## Fe2S3(0001) surface (R-3c, No. 167), 4.7 Å thin film
DFT (PBE) results
remark: doubtful
γ_surf: 0.79 J/m²

## fluorite-type CoSi2, Pd atom occupying a Co lattice site, 1 of 8 replaced
DFT (PBEsol) results
ΔE_sub: 0.69 eV

## Ir3SnO8 (P2/m, No. 10), neutral H interstitial, supercell size: 24 atoms
r2SCAN meta-GGA results
DOS within ~0.4 eV of E_F: 0.354 states/eV per atom

## InGaSe2 (P-3m1), sheet, 2 layers
PBE+D3(BJ) results
average nearest-neighbor distance ⟨d_NN⟩: 2.573 angstrom
geometric thickness (center to center of the outermost atoms): 13.30 angstrom
mean interlayer distance: 8.288 angstrom

## β-Si3N4 (P6_3/m, No. 176), neutral N-site vacancy (site 1 of 2), supercell size: 28 atoms
DFT (PBE) results
largest on-site spin moment: 0.103 μB

## NiAuSn2(11-20) surface (P-3m1, No. 164), 6.3 Å thin film
r2SCAN meta-GGA results
DOS within ~0.2 eV of E_F: 0.544 states/eV per atom

## Al3As2Sb (P3m1), neutral Al vacancy (next to 3 As and 1 Sb), 54-atom cell, from the pure elements
WC results
remark: doubtful: it includes the strain energy of another functional's geometry
E_form: 2.97 eV

## W2Cr2PN3 (P3m1, No. 156)
PET-OMat-S (machine-learned potential) results
E_form: -0.33 eV per atom

## rock-salt TaC(001) surface, 4.4 Å thin film
WC results
remark: doubtful: it includes the strain energy of another functional's geometry
γ_surf: 1.97 J/m²
observed: TaC (phase not stated): mean surface energy 1.29 J/m² (1373 K)

## CaIrSi3 (I4mm, No. 107), In atom occupying a Si lattice site (5-fold site), 1 of 15 replaced
DFT (PBE) results
DOS within ~0.4 eV of E_F: 0.347 states/eV per atom

## BaCa2As2 (Cmc2_1, No. 36)
DFT (PBEsol) results
electron effective mass: 0.34 mₑ

## zinc-blende ScN (F-43m, No. 216), neutral Sc-site vacancy, 32-atom simulation cell, N-rich chemical potentials
PET-OMat-S (machine-learned potential) results
E_form: 5.91 eV

## KNa4CuSb2 (R-3m)
DFT (PBEsol) results
D_calc: 3.259 g/cm3
average nearest-neighbor distance ⟨d_NN⟩: 2.945 angstrom
a: 5.339 angstrom
c-axis length: 27.13 angstrom
average nearest-neighbor distance around K (CN = 7): 3.500 angstrom
average nearest-neighbor distance around Na (CN = 7): 3.349 angstrom

## W2S3Se (Pm, No. 6), two-dimensional structure, number of layers: 2
PBE+D3(BJ) results
cleavage energy: 0.59 J/m²

## SiC (Imm2, No. 44), neutral Si-site vacancy, -3% biaxial (110) strain, 32-atom supercell, C-rich conditions
DFT (PBEsol) results
E_form: 7.56 eV

## CdCoF4 (Cmmm, No. 65)
RPBE results
largest on-site spin moment: 2.714 μB